Simulation summary

compound	space group	system	functional	remark	isotropic hyperfine parameter a for zirconium-91 [MHz]
monoclinic ZrO2	P2_1/c	Sr-Nb pair (Sr_Zr–Nb_Zr), charge -2, spin 1/2, about C1 symmetry, nucleus: Zr with 7 O at 2.06 to 2.27 Å, 3.41 Å from the atom with the most spin	DD-PBE0 on HSE06 geometries	hardly checked against measurements for such a metal; the isotropic part is numerically unsure by about 3 MHz; the isotropic part lacks core polarization	-9.69